Simulation summary

Q: What does r²SCAN give for the (312) surface of Hf2Ga intermetallic (I4/mcm, tetragonal)?
A: The E_surf is 2.02 J m⁻².